Simulation summary

A Zn atom (bonded to 4 O; 3.24 Å from the defect) at interstitial H (charge -1; as H on metal; nearest metals Zn at 1.6 Å, Zn at 1.7 Å, Zn at 3.2 Å, Zn at 3.2 Å and Zn at 3.2 Å) in a-Ga-Zn-O (cation ratio Ga:Zn = 1:5) was studied in HSE06 on r2SCAN geometries (remark: such values missed their lab check; a learned potential made the glass; usually not the lowest form at this charge), where its nuclear quadrupole coupling constant C_Q of ⁶⁷Zn equals -25.8 MHz.
an isolated Ga⁰–Pb⁰ atom pair (putative electronic ground state) was studied in scalar-relativistic r2SCAN, where its energy of the next electron configuration found above the lowest at 1.8 Å separation equals 0.79 eV, its energy of the next electron configuration found above the lowest at 2 Å separation equals 0.10 eV, its energy of the next electron configuration found above the lowest at 2.2 Å separation equals 0.43 eV and its energy of the next electron configuration found above the lowest at 2.4 Å separation equals 0.84 eV.
Within r2SCAN-D4//ωB97X-D3(BJ), gaseous GeBrI3 (name: bromotriiodogermane) (remark: this method's mean absolute error is over its lab check's limit) is found to have a vertical ionization energy of 9.01 eV.
Within DFT-LDA, La-substituted polar orthorhombic ZrO₂ with La on 6.25% of cation sites and 1.56% of the O sites vacant to compensate it (fully relaxed, one Zr₃₀La₂O₆₃ SQS, uniform shift-across (SA) switching path through Pbcm, O passing through the cation planes) (remark: not checked against measurements) is found to have an energy barrier to polarisation reversal, ΔE_b of 124.5 meV per formula unit, an energy difference between the reversed and initial states at fixed dopant positions of 4.4 meV per formula unit and a c-axis spontaneous polarization, half the polarization change on switching of 65.7 μC/cm².
MoO2Cl2 adsorbed on a full inhibitor layer of acetylacetone (enol) (bound by Hacac + OH* → C5H7O2* + H2O; 3.3 per nm²), less one molecule per cell, on amorphous HfO₂ with 6.7×10¹⁴ OH/cm² (A = 1.19 nm² per cell) was studied in transition-state theory on rev-vdW-DF2//r2SCAN+rVV10 (remark: not checked against measurements; one patch of a glass that a learned potential made; with estimated vibrations), where its k_B T² d ln k_des/dT for molecular desorption at 400 °C equals 0.88 eV, its log10 k_des (k_des in s⁻¹) for desorption of the intact molecule at 250 °C equals 9.5, its log10 k_des (k_des in s⁻¹) for desorption of the intact molecule at 400 °C equals 11.4 and its log10 k_des (k_des in s⁻¹) for desorption of the intact molecule at 550 °C equals 12.5.
An ordered monolayer of the aminosilane C6H17NSi (O-H* + R-SiMe2(NMe2) → O-SiMe2R* + HNMe2, R = ethyl) on α-quartz SiO2(0001) with 9.7 geminal silanols per nm² (3.25 molecules per nm², 2 per cell) was studied in rev-vdW-DF2 (remark: not checked against measurements), where its per-molecule reaction energy ΔE_r (from the uncoated surface and gaseous reactant, ΔE_r < 0 favorable) equals -0.37 eV and its ΔE_rxn per unit area (vs uncoated surface + gas, negative if exothermic) equals -1.2 eV/nm².
polar orthorhombic (Pca21) ZrO2 with Al on 6.25% of the cation sites, Ga on 6.25% of the cation sites and compensating vacancies on 3.12% of the O sites (stress-free, one quasi-random Zr28Al2Ga2O62 cell, lowest unconstrained path found for polarization reversal in 32 formula units) was studied in r2SCAN meta-GGA (remark: not checked against measurements; the polar phase is strongly distorted; the saddle is unconfirmed), where its energy barrier to polarisation reversal, ΔE_b equals 66.0 meV per formula unit.
Si-C bond breaking in the Si(OH)₃-CH₂SiH₃ model cluster for SiC or SiCO (etch species: HF₂⁻, solvent: water) (no further explicit waters, etchant at 1 mol/L, associative path) was studied in LC-ωPBE-D3(BJ)/SMD//B3LYP-D4 (remark: this method missed its lab check; B3LYP-D4 and ωB97M-V disagree, so the saddle may be misplaced; with so few waters the separated reactants lie too high, so the etchant seems too reactive), where its ΔG‡(25 °C, largest rise from reactants or any earlier minimum) equals 135.1 kJ mol⁻¹ and its decadic logarithm of the Eyring–Polanyi rate per bond in s⁻¹ at 25 °C with etchant at 1 mol dm⁻³ equals -10.9.